First-principles data

Compound  Symmetry  Theory  Result
Hf2Fe3Si4  Cmce  r2SCAN  partial DOS of Hf 5d states at E$_{F}$ per eV and Hf atom 0.42; partial DOS of Fe 3d states at E$_{F}$ per eV and Fe atom 0.67; partial DOS of Si 3p states at E$_{F}$ per eV and Si atom 0.11
MgNb2Ir3  P4/mmm  r2SCAN  partial DOS of Nb 4d states at E$_{F}$ per eV and Nb atom 1.26; partial DOS of Ir 5d states at E$_{F}$ per eV and Ir atom 0.49
CuNbSi$_{2}$  P4/nmm  r2SCAN  partial DOS of Nb 4d states at E$_{F}$ per eV and Nb atom 0.46; partial DOS of Cu 3d states at E$_{F}$ per eV and Cu atom 0.027; partial DOS of Si 3p states at E$_{F}$ per eV and Si atom 0.041
RuSn$_{2}$Ti$_{6}$  P-62m  r2SCAN  partial DOS of Ti 3d states at E$_{F}$ per eV and Ti atom 1.24; partial DOS of Ru 4d states at E$_{F}$ per eV and Ru atom 0.39; partial DOS of Sn 5s states at E$_{F}$ per eV and Sn atom 0.009; partial DOS of Sn 5p states at E$_{F}$ per eV and Sn atom 0.14
Ir$_{5}$Ti$_{6}$V  Cmmm  r2SCAN  partial DOS of Ti 3d states at E$_{F}$ per eV and Ti atom 0.48; partial DOS of V 3d states at E$_{F}$ per eV and V atom 0.36; partial DOS of Ir 5d states at E$_{F}$ per eV and Ir atom 0.29
In$_{5}$La$_{4}$Sr  P4/mmm  r2SCAN  partial DOS of Sr 4d states at E$_{F}$ per eV and Sr atom 0.42; partial DOS of La 5d states at E$_{F}$ per eV and La atom 0.62; partial DOS of La 4f states at E$_{F}$ per eV and La atom 0.067; partial DOS of In 5s states at E$_{F}$ per eV and In atom 0.040; partial DOS of In 5p states at E$_{F}$ per eV and In atom 0.27
Ag$_{4}$Ga$_{4}$Sr$_{3}$  Immm  r2SCAN  partial DOS of Sr 4d states at E$_{F}$ per eV and Sr atom 0.47; partial DOS of Ag 4d states at E$_{F}$ per eV and Ag atom 0.069; partial DOS of Ga 4s states at E$_{F}$ per eV and Ga atom 0.038; partial DOS of Ga 4p states at E$_{F}$ per eV and Ga atom 0.73
RuY$_{2}$Zn$_{16}$  R3m  r2SCAN  partial DOS of Y 4d states at E$_{F}$ per eV and Y atom 0.98; partial DOS of Ru 4d states at E$_{F}$ per eV and Ru atom 1.03; partial DOS of Zn 3d states at E$_{F}$ per eV and Zn atom 0.010
MgRuSb  Pnma  r2SCAN  partial DOS of Ru 4d states at E$_{F}$ per eV and Ru atom 0.92; partial DOS of Sb 5s states at E$_{F}$ per eV and Sb atom 0.035; partial DOS of Sb 5p states at E$_{F}$ per eV and Sb atom 0.35
CoPtS$_{4}$  C2/m  r2SCAN+rVV10  partial DOS of Co 3d states at E$_{F}$ per eV and Co atom 0.39; partial DOS of Pt 5d states at E$_{F}$ per eV and Pt atom 0.11; partial DOS of S 3p states at E$_{F}$ per eV and S atom 0.22
InSb$_{3}$Te$_{4}$Y$_{8}$  R-3m  r2SCAN+rVV10  partial DOS of Te 5p states at E$_{F}$ per eV and Te atom 0.070
AlB$_{4}$Nb$_{5}$Ru$_{10}$  P4/m  r2SCAN  partial DOS of Nb 4d states at E$_{F}$ per eV and Nb atom 0.44; partial DOS of Ru 4d states at E$_{F}$ per eV and Ru atom 0.27; partial DOS of Al 3p states at E$_{F}$ per eV and Al atom 0.073; partial DOS of B 2p states at E$_{F}$ per eV and B atom 0.067